DFT results

Within diffusion Monte Carlo on cohesion (with LDA's fixed nodes), KSb (P2_1/c) is found to have a DMC cohesive energy of 2.27 eV atom⁻¹.

Within r2SCAN+rVV10, RuO3 (P2_1/c) is found to have a max. atomic moment of 0.95 μB, a magnetization of 0.00 T, a magnitude of the spin polarization at the Fermi level of 0.00 % and an energy by which FM order is favored over the best competing order of -106 meV per magnetic atom.

Y2MnBBi (Cmcm) was studied in r2SCAN+rVV10, where its theoretical band gap Eg equals 0.00 eV.

Within DFT-r2SCAN, a (10-1)-oriented Co3NiAlSi3 surface (P2_1) (without spin polarization) is found to have a workfunction of 4.84 eV.

Within r2SCAN+rVV10, Nd2Pd3Sb4 (Pcca) is found to have a formation enthalpy of -0.93 eV atom⁻¹.

RuSnSi2As5 (Pca2_1) was studied in r2SCAN+rVV10, where its formation enthalpy equals -0.16 eV atom⁻¹.

Within DFT-r2SCAN, AuMoN (P-3) is found to have a theoretical density of 13.16 g/cc, an energy above the lowest-energy combination of other phases of 29 meV/atom, a cohesive energy of 4.95 eV atom⁻¹ and an electronic DOS g(EF) of 0.26 per eV per atom.

Within AFQMC on cohesion (against r2SCAN), ZrSnO4 (Cmmm) is found to have an AFQMC correction to the cohesive energy of 0.11 eV atom⁻¹.

Within DFT-PBEsol, FeNi2Ge2As (Pnma) is found to have a magnetic moment of 0.00 Bohr magnetons per atom.

Within DFT-r2SCAN, Nb5Si2 (P2_1/m) is found to have a volume per atom of 16.8 Å^3/atom.

La3CuO5 (P2_1/m) was studied in DFT-r2SCAN, where its theoretical band gap Eg equals 2.93 eV.

Within DFT-r2SCAN, ZnTaN2 (Cmcm) is found to have a theoretical band gap Eg of 0.00 eV.

Be7Ni8Cr14Sn2O40 (P1) was studied in DFT-r2SCAN, where its magnetic moment equals 0.03 Bohr magnetons per atom.

ScTi3Sb4 (R3) was studied in r2SCAN+rVV10, where its theoretical density equals 6.92 g/cc, its energy above the lowest-energy combination of other phases equals 98 meV/atom, its cohesive energy equals 4.39 eV atom⁻¹ and its electronic DOS g(EF) equals 0.55 per eV per atom.

Within r2SCAN+rVV10, KTlBr4 (P2_12_12_1) is found to have a bulk modulus K of 14 GPa.

Within r2SCAN+rVV10, La2Mg2Te5 (P-4m2) is found to have a theoretical density of 5.13 g/cc, an energy above the lowest-energy combination of other phases of 34 meV/atom and a cohesive energy of 4.20 eV atom⁻¹.